| crystal | space group | case | functional | atomic volume [A^3/atom] |
|---|---|---|---|---|
| TiNbCo6 | P4/mmm | - | DFT (PBE) | 11.9 |
| Ba4MoMn3O12 | Im-3m | - | PBE+U | 13.2 |
| Er3Mn2V3O14 (erbium manganese vanadium oxide) | R-3m, no. 166 | - | PBE+U | 11.3 |
| PtNi3Si4 (platinum nickel silicide) | R3, no. 146 | - | PET-OMat-S (machine-learned potential) | 12.3 |
| TlO4F | F-43m, no. 216 | - | r2SCAN meta-GGA | 16.0 |
| Sn2Ti2SSe7 | P3m1 | - | rev-vdW-DF2 | 23.8 |
| TaWCo6 intermetallic | P-6m2, no. 187 | - | MACE-MPA-0 (machine-learned potential) | 11.9 |
| ordered Ge0.25Si0.75O2 | C2, no. 5 | -3% [001] uniaxial strain | DFT (PBEsol) | 14.3 |